{"formula": "pyridine adsorbed on bare θ-TaN(0001), ending in Ta", "case": "undissociated, 1.12 molecules/nm²", "xc": "rev-vdW-DF2", "remark": "the surface is metastable, as it has a lower form", "shortest bond from adsorbate N to surface Ta [Å]": 2.12}